DFT results

Formula, Space group, Method, Remark, Result
triclinic Na3LiB4O8, "P1, #1", DFT (PBEsol), doubtful, hole mass (harmonic mean over directions) 2.730 m_e
YScAlN3, P3m1, DFT (PBE), -, hole mass (harmonic mean over directions) 0.430 m_e; shear modulus (Hill average) 109.7 GPa; Young's modulus (Hill average) 275.8 GPa; elastic constant C11 348.8 GPa; elastic constant C12 126.5 GPa
In6TeSSe4, Cm, PBE+D3(BJ), -, hole mass (harmonic mean over directions) 0.139 m_e
tetragonal aluminium arsenate (AlAsO4), "I-4, #82", DFT-LDA, doubtful, hole mass (harmonic mean over directions) 8.003 m_e